Computed values

## NbO (space group P$\bar{6}$m2)
optB86b-vdW results
density of electronic states g(E) within roughly 0.2 eV on either side of the Fermi level: 0.529 states/eV per atom
average electron speed at the Fermi level: 6.084 10⁵ m/s

## KAlO$_2$ (space group Pbca), -1.6% (001) biaxial strain
r2SCAN results
remark: without LO-TO splitting
maximum zone-center phonon frequency (no LO-TO splitting): 938 cm^-1

## Zr3VSe8 (space group R-3m)
r2SCAN+rVV10 results
net spin moment: 0.1 μB per atom

## PuGe (space group Pnma)
rVV10 results
net spin moment: 2.9 μB per atom